Simulation summary

Compound & System & Functional & Remark & Energy relative to the wurtzite film [meV per formula unit] \\
\hline
layered hexagonal (held flat) GaN with Zn on 8.33% of the cation sites and Ti on 8.33% of the cation sites & clamped to the wurtzite phase's (0001) plane at -2% biaxial strain, one quasi-random Ga40Zn4Ti4N48 cell & PBEsol & not checked against measurements & 547.8 \\
layered hexagonal (held flat) AlN with Si on 6.25% of the cation sites and compensating vacancies on 2.08% of the cation sites & clamped to the wurtzite phase's (0001) plane at +1% biaxial strain, one quasi-random Al44Si3N48 cell & r²SCAN+rVV10 & not checked against measurements & 337.2 \\
Ca/Si co-substituted GaN in the layered hexagonal phase, kept flat, with cation-site fractions of 8.33% and 8.33%, respectively & epitaxially strained to the (0001) plane of the wurtzite phase at -2% biaxial strain, single Ga$_{40}$Ca$_{4}$Si$_{4}$N$_{48}$ SQS & PBEsol & not checked against measurements & 592.9 \\
Y-doped layered hexagonal Al$_{0.67}$Sc$_{0.33}$N (16.7% of cation sites, layers held flat) & epitaxially strained to the (0001) plane of the wurtzite phase at +3% biaxial strain, single Al$_{24}$Sc$_{16}$Y$_{8}$N$_{48}$ SQS & PBEsol & not checked against measurements & 38.1 \\